Simulation summary

- Sc₂Ga₄AlInO₁₂ (C2): DFT (r2SCAN) ΔE_mix vs. C2/c ScGa₂AlO₆ and C2/c ScGa₂InO₆ 17.31 meV/atom
- GaTaO₄ (gallium tantalate) (C2/m), (001) surface, thickness t = 19.1 Å: DFT (r2SCAN) ionization energy 7.2 eV
- TiMo₃S₆Se₂ (Pmm2): GFN1-xTB (tight binding) (remark: doubtful: it relaxed to a cell whose proportions differ from the given one's by over 8%) electronic density of states near the Fermi level (within about 0.4 eV) 0.507 states/eV per atom
- Be₇FeCu₈ (Fd-3m), well-separated dopants: PET-OMat-S (machine-learned potential) pair binding energy (negative = bound) 0.133 eV
- TaW₅Au₂ (P-4m2): hybrid DFT (HSE06) calculated band-gap energy 0.0 eV
- Ti₇Nb₃ (C2/m), (110) surface, thickness t = 13.0 Å: DFT (PBEsol) E_vac − EF 3.9 eV
- Ti3CuAl2 (P2/m), (001) surface, 13.7 Å film: r²SCAN+D3(BJ)-ATM electronic density of states near the Fermi level (within about 0.2 eV) 1.088 states/eV per atom
- Ta₇Mo (I4/mmm): DFT (LDA) calculated band-gap energy 0.0 eV
- PdCu₂Sn₂ (P-6m2), (11-20) surface, thickness t = 6.6 Å: r²SCAN+SOC E_vac − EF 4.6 eV
- SrAg2Bi2 (P4/nmm), (100) surface, 7.1 Å film: hybrid DFT (HSE06) (remark: doubtful: it includes the strain energy of another functional's geometry) specific surface energy 0.5 J m-2
- MgV₆P₄ (P-6m2), antimony-on-phosphorus substitution (6-fold site), 1 in every 12 substituted: AM05 electronic density of states near the Fermi level (within about 0.4 eV) 0.840 states/eV per atom
- YScSb₂ (Pmmn): DFT (PBEsol) bulk modulus 69 GPa
- demicheleite-(I) (bismuth sulfoiodide), neutral native sulfur interstitial, 24-atom cell, μi = μi(pure element): LAK (remark: doubtful: it includes the strain energy of another functional's geometry) defect formation enthalpy ΔHf 1.7 eV
- Rh₃CuGa₄ (C2/m), cobalt-on-rhodium substitution (12-fold site), 1 in every 12 substituted: hybrid DFT (HSE06) electronic density of states near the Fermi level (within about 0.4 eV) 0.198 states/eV per atom
- Ti₄Ga₂Sn₅Ge (Cm): MACE-MPA-0 (machine-learned potential) Voigt–Reuss–Hill shear modulus 58.96 GPa, isotropic Young's modulus in the Voigt–Reuss–Hill (VRH) scheme 148.0 GPa, Γ-point frequency of the computational cell's topmost phonon branch 238.6 cm-1, ΔE_mix vs. Amm2 Ti₂GaGe₃ and Amm2 Ti₂GaSn₃ 14.30 meV/atom, polycrystalline Poisson's ratio ν (Hill average) 0.255, polycrystalline longitudinal sound velocity 4.960 km s⁻¹
- Ni₅Si₃ (P6₃/mcm), neutral silicon monovacancy, 32-atom host supercell: HISS (remark: doubtful: the average over energy may be far from the value at the Fermi level itself, and can even change the other way) electronic density of states near the Fermi level (within about 0.4 eV) 0.238 states/eV per atom